SiO₂(101) (α-cristobalite) with a surface hydroxyl density of 4.9 nm⁻² in the form of single silanols, etch step (*O)3Si(OH) + SF4(g) → (*O)3SiF + SF3(OH)(g) (SF4 replacing OH), 1.63 nm² surface cell; r2SCAN+rVV10; length of the new Si-F bond in the product: 1.57 Å
SiHMe3 adsorbed on amorphous InGaZnO4 with 6.9 OH per nm², undissociated, 0.86 molecules/nm²; r2SCAN+rVV10 (remark: not checked against measurements; one small patch, and a learned potential made the glass; the surface is metastable, as it has a lower form); adsorption energy (negative if bound): -0.59 eV
otherwise H-covered Si(110), band of the symmetric Si-H stretch of SiH3 bonded to Si (one mode per cell) at the reacting site after the step SiH3Cl(g) → SiH3* + Cl* (at two bonded surface atoms (bare Si and bare Si)), 1.3 nm² cell; rev-vdW-DF2 (remark: the product may have lower forms); harmonic wavenumber: 2128 cm-1
associated pair of B-on-Al and Sc-on-Al defects in wurtzite AlN, located at the 180° domain wall with wall plane (213̄0), an IDB* broken by a kink at every 2.5 cells, which steps forward by shifting these kinks along, carrying one defect of charge 0 on every 82 Å² of wall, placed at (0.333, 0.667, 0) and (-0.667, -0.333, 0) in the cell of the non-polar parent; HSE06 on r2SCAN+rVV10 geometries (remark: not checked against measurements); highest overall climb for the wall to pass the defect (easier direction): 1.277 eV; highest overall climb for the wall to pass the defect (harder direction): 1.277 eV; barrier for the same area of wall without the defect: 1.011 eV
gaseous Al2(C5H9O2)2(Et)4 (C5H9O2 has SMILES [O-]CC1CCCO1), from the crystal with space group P21/c, 4 formula units per primitive cell; rev-vdW-DF2; dipole moment: 0.00 D; mean Al-O bond length: 2.016 Å; mean Al-C bond length: 1.990 Å
monoclinic HfO2 in P21/c, Cr on Hf's site, net spin 2 μB at charge 0 and 3 μB at charge -1; r2SCAN meta-GGA (remark: the host also self-traps holes; such barriers missed their lab check, and real ones can be far lower); Marcus capture barrier (hole capture at charge -1): 0.01 eV
reaction Ru(Me-amd)2(CO)2* → Ru(CH3NC(CH2)NCH3)(Me-amd)(CO)2* + H* on Ru(10-11), Me-amd: N,N'-dimethylacetamidinate; r2SCAN+rVV10//rev-vdW-DF2 (remark: this method puts whole depositions too far uphill); reaction energy (each species adsorbed separately): -0.73 eV